Calculated properties

Q: What does hybrid DFT (HSE06) give for tetragonal CaSb2O4 (#135)?
A: The calculated energy band gap is 3.6 eV.

Q: What does DFT (r2SCAN) give for Sn4B2O11 (Pnc2)?
A: The net spin moment is 0.0 μB per atom.

Q: What does DFT (r2SCAN) give for a (001)-oriented tetragonal Mn-Pd-Cu-Pb compound Mn3Pd5CuPb surface (#123) (remark: on the Pd side of (001), with the saddle 0.39 eV below the gas)?
A: The H2S dissociation barrier starting from the gas-phase molecule at the r2SCAN level is 0.00 eV.

Q: What does DFT (r2SCAN) give for tetragonal LaAsO4 (#141)?
A: The V/N is 15 Å³ per atom.

Task: estimate the hybrid DFT (HSE06) result for monoclinic SnMgNa2Si4O12 (#5).
Answer: calculated energy band gap 5.7 eV

Q: What does r²SCAN+rVV10 give for KLi2Ba2F7 (I4/mmm)?
A: The calculated energy band gap is 6.6 eV.

Task: estimate the r²SCAN+rVV10 result for Na2BiScTe4 (P2/m).
Answer: mass density 5.52 g/cc, energy relative to competing phases 11 meV per atom and cohesion energy 3.40 eV/atom

Task: estimate the r²SCAN+rVV10 result for Sb(SO4)F3 (P213).
Answer: V/N 14 Å³ per atom